Simulation summary

| Crystal | Symmetry | System | Theory | Remark | Result |
|---|---|---|---|---|---|
| PuOsB$_4$ | Cmmm, No. 65 | - | r2SCAN | not the ground state | atomic volume 10.4 Å³/atom |
| LuScTa$_2$O$_8$ | P2, No. 3 | - | PBEsol | - | bulk modulus 161 GPa |
| PdAu$_4$In$_2$ | Cmmm, No. 65 | cadmium substitutional on indium, 1-in-8 replacement | r2SCAN | - | mean density of states in a window of roughly ±0.4 eV centred on E$_F$ 0.345 states/eV per atom |
| PtZn$_3$(100) slab | I4/mmm, No. 139 | film thickness 7.5 Å | PBEsol | - | surface energy 1.55 J m-2 |
| ScPd$_5$As | P4/mmm, No. 123 | silicon substitutional on arsenic, 1-in-4 replacement | optB88-vdW | - | mean density of states in a window of roughly ±0.4 eV centred on E$_F$ 0.238 states/eV per atom |
| Nb5V3C3N5 | P3m1 | - | PET-OMAD-S (machine-learned potential) | - | E$_{form}$ -0.94 eV per atom |
| Ti4Cu3O12 | Im-3 | - | optB88-vdW | - | mean density of states in a window of roughly ±0.4 eV centred on E$_F$ 0.299 states/eV per atom |
| K2NaH3Cl6 | C2/m | - | HSE06 | - | density 1.534 g/cm^3; nearest-neighbor distance averaged over all atoms 1.929 Å; lattice constant a 8.155 Å; cell parameter along the b axis 14.13 Å; c lattice constant 6.543 Å; angle between the a and c axes of the conventional cell 114.5 degrees |
| InAl$_2$GaBP$_5$ | Cm, No. 8 | - | PET-OMat-S (machine-learned potential) | - | E$_{form}$ -0.26 eV per atom |
| Rb$_2$IBrF$_2$ | Cmcm, No. 63 | - | HSE06 | - | calculated E$_{gap}$ 3.11 eV |
| ordered Nb$_2$Mn$_3$Si$_{0.5}$Ge$_{0.5}$ | P$\bar{3}$m1, No. 164 | - | PET-OMat-S (machine-learned potential) | - | E$_{form}$ -0.37 eV per atom |
| La$_2$YPt$_4$Ga$_3$ | C222, No. 21 | neutral antisite yttrium on the lanthanum sublattice, 30-atom supercell, referenced to the pure elements | PBEsol | - | formation energy E$_f$ 0.10 eV |
| BaZnAlSi$_2$(100) slab | I$\bar{4}$m2, No. 119 | film thickness 8.9 Å | MS0 | - | mean density of states in a window of roughly ±0.2 eV centred on E$_F$ 0.225 states/eV per atom |
| Ga$_2$SbBi | I$\bar{4}$2d, No. 122 | - | PBEsol | - | calculated E$_{gap}$ 0.00 eV |
| Ba$_2$Sc$_2$CuAgSe$_6$ | Pm, No. 6 | - | HSEsol | doubtful: it includes the strain energy of another functional's geometry | ΔH$_{mix}$ relative to BaScCuSe$_3$ (P21/m) and BaScAgSe$_3$ (P21/m) 7.931 meV atom⁻¹ |
| LaRh$_3$In$_4$ | Im$\bar{3}$m, No. 229 | - | HSE06 | doubtful: it includes the strain energy of another functional's geometry | ΔH$_{mix}$ relative to RhIn (Pm$\bar{3}$m) and LaIn (Pm$\bar{3}$m) 588.2 meV atom⁻¹ |
| Ir4Co | R-3m | (0001) surface, 10.8 Å film | r2SCAN | - | work function 5.53 eV |
| ordered BiSbS$_{1.5}$Se$_{1.5}$ | - | tin substitutional on antimony (6-fold site) in a sheet, 1-in-12 replacement | r2SCAN | - | calculated widest DOS gap near the Fermi level E$_F$ 0.606 eV; calculated energy of the lowest unoccupied state relative to the highest occupied state 0.270 eV |
| Cd$_3$PbTa$_4$O$_{14}$ | R$\bar{3}$m, No. 166 | - | r2SCAN | - | atomic volume 13.1 Å³/atom |
| stannite Cu$_2$ZnSiTe$_4$ | I$\bar{4}$2m, No. 121 | arsenic substitutional on tellurium, 1-in-16 replacement | r2SCAN | - | lattice constant a 5.932 Å; c lattice constant 11.89 Å; ⟨d⟩ from the doped site to its 4 NNs 2.374 Å; change in average atomic volume -1.791 % |
| Mg3BN3 | P63/mmc | Mn substituting for Mg (3-fold site), 1 in 24 | HSE06 | - | calculated energy of the lowest unoccupied state relative to the highest occupied state 1.230 eV; net spin magnetization integrated over the cell 5 μ_B; maximum site-projected spin moment 4.388 μ_B |
| trirutile WV$_2$O$_6$ | - | - | r2SCAN | - | magnetic moment per atom 0.44 μ_B/atom |
| MoPd$_3$Se$_8$ | R$\bar{3}$, No. 148 | - | r2SCAN | - | avg. distance from Pd to its 6 NNs 2.618 Å |
| In$_2$Al$_3$GaAs$_4$Sb$_2$ | P1, No. 1 | - | PET-OMAD-S (machine-learned potential) | - | bulk modulus 56 GPa |